RuCp2 adsorbed on Si(100)-(2×1), with one Cl on each dimer atom, 0.85 intact molecules per nm²; CCSD(T)-corrected RPA+rSE//r2SCAN+rVV10 (remark: not checked against measurements); electronic adsorption energy ΔE_ads, exothermic negative -0.57 eV